With BEEF-vdW, we obtain for the neutral S vacancy (site 2 of 2) in ordered PtS0.8Se1.2 (P-3m1) (45-atom cell, chemical potentials of the pure elements) (remark: doubtful: it includes the strain energy of another functional's geometry) a formation enthalpy of 1.47 eV.
With PBEsol, we obtain for a neutral In-on-Ga antisite (site 1 of 3) in InGa3Al3As7 (R3m) (42-atom cell, from the pure elements) (remark: doubtful: it relaxed to a cell whose proportions differ from the given one's by over 8%) a formation enthalpy of 0.28 eV.
Calculations on a neutral H interstitial in La4AsTe7 (P-4m2) (24-atom cell, from the pure elements) with HSE06 (remark: doubtful: it includes the strain energy of another functional's geometry) yield a formation enthalpy of 1.46 eV.
With PBEsol, we obtain for a neutral Au-on-Ni antisite (site 1 of 2) in Ni2AuCu (I-4m2) (32-atom cell, from the pure elements) a formation enthalpy of 0.20 eV.
With PBEsol, we obtain for the neutral O interstitial in BeH2 (I-42d) (48-atom cell, chemical potentials of the pure elements) a formation enthalpy of -3.95 eV.
Calculations on a neutral Pd-on-Sr antisite in BaMgPdSr (R3m) (28-atom cell, chemical potentials of the pure elements) with vdW-DF3-opt1 (remark: doubtful: it includes the strain energy of another functional's geometry) yield a formation enthalpy of 0.79 eV.
With PBEsol, we obtain for a neutral Zn-on-N antisite in N2TiZn (I-42d) (40-atom cell, chemical potentials of the pure elements) a formation enthalpy of 5.47 eV.
Calculations on the neutral Nb vacancy (site 5 of 5) in MoNb14Ta (P4/mmm) (32-atom cell, chemical potentials of the pure elements) with r2SCAN+SOC (remark: doubtful: it includes the strain energy of another functional's geometry) yield a formation enthalpy of 2.95 eV.